Simulation summary

[LAK on r²SCAN geometries] rutile GeO2 (P42/mnm) with Mo on 2.08% of the Ge sites (7.5×10²⁰ cm⁻³), periodic array of neutral dopants, at the undoped r2SCAN lattice, no spin-orbit coupling (remark: not checked against measurements): theoretical mean energy of the third-lowest majority-spin impurity band in the gap (above the valence band edge) = 2.83 eV, theoretical bottom of the third-lowest majority-spin impurity band in the gap (above the valence band edge) = 2.82 eV, theoretical top of the third-lowest majority-spin impurity band in the gap (above the valence band edge) = 2.83 eV, filling of the third-lowest majority-spin impurity band in the gap = 0.0 %, share on Mo of the third-lowest majority-spin impurity band in the gap = 77 %, share on Mo's neighbors of the third-lowest majority-spin impurity band in the gap = 19 %
[TASK on r²SCAN geometries] MgZnO2 (Pmc21) with Mo on 3.12% of the Mg sites (6.6×10²⁰ cm⁻³), ordered alloy, periodic array of neutral dopants, at the undoped r2SCAN lattice, site symmetry 1, no spin-orbit coupling (remark: not checked against measurements; another form is close in energy, and other methods may prefer it; dopant states pin the Fermi level, so the carrier count is an estimate): theoretical mean energy of the third-lowest majority-spin impurity band in the gap (above the valence band edge) = 3.31 eV, theoretical bottom of the third-lowest majority-spin impurity band in the gap (above the valence band edge) = 3.28 eV, theoretical top of the third-lowest majority-spin impurity band in the gap (above the valence band edge) = 3.32 eV, filling of the third-lowest majority-spin impurity band in the gap = 100 %, share on Mo of the third-lowest majority-spin impurity band in the gap = 69 %, share on Mo's neighbors of the third-lowest majority-spin impurity band in the gap = 21 %